First-principles data

- Al₃AsP₂ (No. 156): DFT-LDA conduction-band effective mass 0.32 m₀
- Al₃B₄N₇ (No. 8), 2 GPa: GLLB-SC conduction-band effective mass 0.48 m₀